Computed values

- N (C2/c), at 4 GPa: r²SCAN+D3(BJ) direction-averaged hole mass mh (harmonic mean) 3.198 m0
- Cl (Pbca), pressurized to 6 GPa: r²SCAN-L direction-averaged hole mass mh (harmonic mean) 1.960 m0
- BaGe2Te3 (P-3m1): DFT-PBEsol direction-averaged hole mass mh (harmonic mean) 0.741 m0
- AsCl5 (C2/m), pressurized to 1 GPa: TASK (remark: doubtful) direction-averaged hole mass mh (harmonic mean) 1.402 m0
- C8H6O4S2W (P-1), pressurized to 1 GPa: rVV10 direction-averaged hole mass mh (harmonic mean) 3.403 m0
- LaTaO4 (P-4m2): DFT-r2SCAN direction-averaged hole mass mh (harmonic mean) 6.765 m0
- PbAs2S4 (R-3m): DFT-r2SCAN direction-averaged hole mass mh (harmonic mean) 0.508 m0
- Pb3Mg3SSe5 (P3m1): TPSS direction-averaged hole mass mh (harmonic mean) 0.271 m0
- OsIn3 (P42/mnm): DFT-PBEsol direction-averaged hole mass mh (harmonic mean) 0.888 m0, modulus of rigidity (Hill average) 59.24 GPa, polycrystalline Young's modulus (Hill) 149.9 GPa, elastic stiffness coefficient c11 184.3 GPa, elastic stiffness coefficient c12 72.32 GPa
- Rb2LaBiS4 (P2/m), pressurized to 1 GPa: DFT-PBEsol direction-averaged hole mass mh (harmonic mean) 0.630 m0, modulus of rigidity (Hill average) 24.21 GPa, polycrystalline Young's modulus (Hill) 61.81 GPa, Poisson's ratio (Voigt–Reuss–Hill average) 0.277, longitudinal wave velocity of the polycrystalline aggregate 4.058 km/s
- C8H18N2O4 (C2/m), pressurized to 2 GPa: vdW-DF (remark: doubtful) direction-averaged hole mass mh (harmonic mean) 4.015 m0
- RbTe (Pbam), +2.4% uniaxial strain parallel to [100]: DFT-PBEsol direction-averaged hole mass mh (harmonic mean) 0.560 m0, E_strained − E_unstrained 1.133 meV/atom, applied uniaxial stress (σ > 0 for tension) 0.404 GPa